First-principles data

crystal & system & theory & remark & result \\
\hline
substitutional Zr on a top-layer site of the ferromagnetic Co(0001) surface & - & RPBE on rescaled rev-vdW-DF2 geometries & the same calculation in rev-vdW-DF2 missed its lab check on pure metals & E_sub (Zr from Zr(s), Co to FM Co(s)) -0.58 eV; impurity segregation energy, E(this site) − E(same site type 4.0 Å deep) -0.92 eV \\
F substituting for one Al atom at a depth of 5.7 Å in Al-terminated NiAl(100) & structural relaxation displaces fluorine from the site & RPBE on rescaled rev-vdW-DF2 geometries & the same calculation in rev-vdW-DF2 missed its lab check on pure metals; the clean slab may be magnetic & substitution energy ΔE_sub (F source: HF gas minus 0.5 H₂, Al sink: solid Al) 3.82 eV \\
substitutional H at the Ti site 5.1 Å below the Si/Ti-terminated TiSi(210) surface & axes b < c < a, H sits at the side of the vacancy, whose formation is included & RPBE on rescaled rev-vdW-DF2 geometries & the same calculation in rev-vdW-DF2 missed its lab check on pure metals & replacement energy of Ti by H, with ½ H₂(g) as the H source and solid Ti as the Ti reservoir 3.26 eV \\
amorphous W₅₀Si₂₀N₃₀ with one W atom replaced by Mg & mean across local environments, one per site & r²SCAN & not checked against measurements; a learned potential made the glass & energy of substitution with Mg and W chemical potentials taken from the bulk elements -0.04 eV \\
substitutional I on the Si site 4.6 Å below the Si/Ti-terminated C54-TiSi₂(131) surface & lattice parameters a < b < c & r2SCAN+rVV10 on rescaled rev-vdW-DF2 geometries & the same calculation in rev-vdW-DF2 missed its lab check on pure metals & substitution energy ΔE_sub (I source: HI gas minus 0.5 H₂, Si sink: solid Si) 2.35 eV \\
N-terminated ε-TaN(10-11) with one Ta atom 0.6 Å below the surface replaced by Zn & - & RPBE on rescaled rev-vdW-DF2 geometries & the same calculation in rev-vdW-DF2 missed its lab check on pure metals & ΔE_sub (Zn from Zn(s), Ta to Ta(s)) 1.58 eV; impurity segregation energy, E(this site) − E(same site type 3.7 Å deep) -2.09 eV \\
Nb_Cu defect 2.5 Å below the Cu(110) surface & - & RPBE on rescaled rev-vdW-DF2 geometries & the same calculation in rev-vdW-DF2 missed its lab check on pure metals & ΔE_sub (Nb from Nb(s), Cu to Cu(s)) 0.96 eV; impurity segregation energy, E(this site) − E(same site type 3.7 Å deep) -0.20 eV \\
Al/Ru-terminated RuAl(110) with one Al atom 4.2 Å below the surface replaced by H & H displaced to one side of the vacant site, energy includes forming the vacancy & r2SCAN+rVV10 on rescaled rev-vdW-DF2 geometries & the same calculation in rev-vdW-DF2 missed its lab check on pure metals; the slab may have a lower magnetic state & replacement energy of Al by H, with ½ H₂(g) as the H source and solid Al as the Al reservoir 4.17 eV \\
Co/Si-terminated CoSi(100) with one Co atom 0.1 Å below the surface replaced by Zr & - & RPBE on rescaled rev-vdW-DF2 geometries & the same calculation in rev-vdW-DF2 missed its lab check on pure metals; the clean slab may be magnetic & E_sub (Zr from Zr(s), Co to FM Co(s)) 0.25 eV \\
Ir-substituted RhAl(110) (one Al replaced in the terminating Al/Rh plane) & - & rev-vdW-DF2 & this method missed its lab check on pure metals & ΔE_sub (Ir from Ir(s), Al to Al(s)) 3.03 eV; impurity segregation energy, E(this site) − E(same site type 4.3 Å deep) -0.63 eV \\
Pd-doped stepped Ir(211) (one dopant atom on the Ir site 4.6 Å below the surface) & - & rev-vdW-DF2 & this method missed its lab check on pure metals & ΔE_sub (Pd from Pd(s), Ir to Ir(s)) 0.43 eV \\
amorphous TaB₂ with one Ta atom replaced by In & mean across local environments, one per site & r²SCAN & not checked against measurements; a learned potential made the glass & energy of substitution with In and Ta chemical potentials taken from the bulk elements 3.99 eV \\